Computed values

compound & space group & case & theory & remark & result \\
\hline
diamond-cubic Ge & Fd-3m & - & HSE06 & - & on-site force constant of Ge (in any direction) 12.1 eV/Å² \\
zinc-blende aluminum arsenide & - & germanium-on-aluminum substitution, charge +1 & r2SCAN & - & on-site force constant of Ge (in any direction) 11.5 eV/Å² \\
cubic gallium arsenide & - & germanium-on-arsenic substitution, charge -1 & r2SCAN & - & on-site force constant of Ge (in any direction) 12.6 eV/Å² \\
4H-SiC & P63mc & Ge on C's site, 4H polytype, hexagonal (h) C site, charge +1, 1 unpaired electron & PBEsol & rough, as its electronic state depends on the k-points; sensitive to a small gap between the defect's levels & on-site force constant of Ge (softest direction) 17.7 eV/Å²; on-site force constant of Ge (intermediate direction) 22.1 eV/Å²; on-site force constant of Ge (stiffest direction) 24.3 eV/Å² \\
α-gallium nitride & - & germanium-on-gallium substitution, charge +1 & HSE06 & - & on-site force constant of Ge (softest direction) 27.2 eV/Å²; on-site force constant of Ge (intermediate direction) 28.6 eV/Å²; on-site force constant of Ge (stiffest direction) 28.6 eV/Å² \\
α-alumina & R-3c & germanium-on-aluminum substitution, charge -3, Ge relaxed off the site & HSE06 & - & on-site force constant of Ge (softest direction) 16.7 eV/Å²; on-site force constant of Ge (intermediate direction) 16.7 eV/Å²; on-site force constant of Ge (stiffest direction) 19.9 eV/Å² \\
β-Ga2O3 & C2/m & Ge on Ga's site, tetrahedral Ga site, charge +1 & PBEsol & - & on-site force constant of Ge (softest direction) 28.6 eV/Å²; on-site force constant of Ge (intermediate direction) 35.7 eV/Å²; on-site force constant of Ge (stiffest direction) 37.1 eV/Å² \\
wurtzite aluminum nitride & P6_3mc & germanium-on-aluminum substitution, charge -1 & HSE06 & - & on-site force constant of Ge (softest direction) 12.3 eV/Å²; on-site force constant of Ge (intermediate direction) 12.3 eV/Å²; on-site force constant of Ge (stiffest direction) 17.0 eV/Å² \\
zinc-blende aluminum antimonide & - & germanium-on-aluminum substitution, charge +1 & PBEsol & its small supercell probably lowers the symmetry & on-site force constant of Ge (softest direction) 8.7 eV/Å²; on-site force constant of Ge (intermediate direction) 8.8 eV/Å²; on-site force constant of Ge (stiffest direction) 8.8 eV/Å² \\
cubic aluminum phosphide & - & germanium-on-phosphorus substitution, charge -1 & r2SCAN & - & on-site force constant of Ge (in any direction) 12.9 eV/Å² \\